melt-quenched amorphous InGaZnO4 (quench rate 270 K/ps), O atom (bonded to 1 In, 1 Ga and 1 Zn; 3.12 Å from the defect) at interstitial H (charge +1; as a hydroxyl; nearest metals Ga at 2.4 Å, Zn at 2.4 Å, Zn at 2.6 Å, Zn at 2.9 Å and Zn at 3.2 Å); HSE06 on r²SCAN geometries (remark: such values missed their lab check; a learned potential made the glass); C_Q (e²qQ/h) of ¹⁷O: -5.64 MHz
Ru (P63/mmc, no. 194), Y on Ru's site at the coherent twin boundary on (10-12); RPBE on r²SCAN geometries (remark: not checked against measurements; the reference site may not be converged); segregation energy at the smaller site in the fault plane (negative = bound): 0.402 eV; E_seg at the most stable site near the fault, negative for binding: -1.414 eV
freestanding (100)-oriented monoclinic ZrO2 (P21/c) thin film with a thickness of 6 cation layers, 2 O_ads (peroxide)/28 Å² on each face; HSE06 on r²SCAN+rVV10 geometries (remark: not checked against measurements; the k-mesh can miss a band edge); electron affinity from the bulk CBM, averaged over both surfaces: 4.79 eV
gas-phase dissociation Zn(OH)(hfac) → Zn(hfac) + OH, hfac: hexafluoroacetylacetonato; B2GP-PLYP-D3(BJ)//ωB97X-D3(BJ) (remark: not checked against measurements); ΔE_diss(0 K): 4.08 eV
ZnF2(110), reaction Zn* + F* + SiH4(g) → ZnH* + SiH3F(g) at a top Zn atom (originally bonded to 5 F), 1.65 nm² cell; RPBE//r²SCAN+rVV10 (remark: not checked against measurements; a state may be metastable); reaction energy for uptake of the ligand: -0.02 eV
reaction AlH(Cp)* → AlH* + (Cp)* on Al/Sc-terminated Al3Sc(111); harmonic transition-state theory on rev-vdW-DF2 (remark: this method missed its lab check on barriers); log10 of the forward rate coefficient in s⁻¹ at 200 °C: 6.9; log10 of the forward rate coefficient in s⁻¹ at 300 °C: 7.9; log10 of the forward rate coefficient in s⁻¹ at 400 °C: 8.7; log10 of the reverse rate constant in s⁻¹ at 300 °C, per site at unit coverages: 4.0
gaseous SnMe(NMe2)2, name: bis(dimethylamido)(methyl)tin; binary-encounter-Bethe (BEB) theory on Hartree-Fock orbitals with an ωB97M-V threshold (remark: not checked against measurements; its ionization threshold is unsure); total cross section for ionization by electron impact at 8 eV: 0.226 Å²; total cross section for ionization by electron impact at 10 eV: 0.805 Å²; total cross section for ionization by electron impact at 12 eV: 1.75 Å²; total cross section for ionization by electron impact at 15 eV: 3.66 Å²; total cross section for ionization by electron impact at 20 eV: 8.52 Å²; total cross section for ionization by electron impact at 30 eV: 15.6 Å²
amorphous HfO2 with 6.7 OH per nm², tetrakis(dimethylamido)hafnium adsorbed on a full inhibitor layer of hexafluoroacetylacetone (enol) (bound by Hhfac + OH* → C5HO2F6* + H2O; 2.5 per nm²), 1.19 nm² cell, gas at 10 Pa; transition-state theory on r²SCAN+rVV10 (remark: not checked against measurements; one patch of a glass that a learned potential made; with estimated vibrations); lg θeq for molecular adsorption at 250 °C, with no reactions considered: -9.6